DFT results

formula; space group; case; theory; strain normal to the (0001) plane [%]
2H-SiC; P63mc, hexagonal; +1% (0001) biaxial strain; DFT (PBE); -0.183
2H-WSe2; -; +1.6% (0001) biaxial strain; PBE+D3(BJ); -0.599
TaWS4; P-6m2; +2% biaxial strain in the (0001) plane; PBE+D3(BJ); -0.422
Hf2S3Se; P3m1, trigonal; -1.5% (0001) biaxial strain; PBE+D3(BJ); 0.564
SnSi3O8; P3, trigonal; -1.5% (0001) biaxial strain; DFT (PBEsol); 0.445
wurtzite BeTe; -; -0.75% (0001) biaxial strain; DFT (PBEsol); 0.254
Nb2C; P-3m1, trigonal; +1% (0001) biaxial strain; DFT (PBEsol); -0.611
In2GaAlO6; R3, rhombohedral; -1.2% (0001) biaxial strain; DFT (PBEsol); 1.084
WMoSe4; P-3m1, trigonal; +1% (0001) biaxial strain; PBE+D3(BJ); -0.388
GaAlO3; R3, rhombohedral; +3% (0001) biaxial strain; DFT (PBEsol); -1.732
GeSb2SeTe3; R3m, rhombohedral; -1% (0001) biaxial strain; rVV10; 1.145
WMoN2; P-3m1, trigonal; +1.2% (0001) biaxial strain; DFT (PBEsol); -0.755